With r²SCAN+rVV10, we obtain for an unsupported (111) nanosheet comprising 5 cationic layers of orthorhombic Pbcn-HfO₂ (indexed on a 4.9 × 5.7 × 5.2 Å cell, at +3% biaxial strain, bare) (remark: not checked against measurements) a surface energy per unit area (mean of both faces, relative to the equally strained crystal) of 1.7 J/m2, an energy with respect to strain-free monoclinic bulk (P21/c) of 723.2 meV per cation, a bulk energy difference ΔE (equally strained parent crystal minus unstrained monoclinic P21/c) of 190.2 meV per cation and an unsigned vacuum potential jump ΔV_vac between opposite faces of 0.00 eV.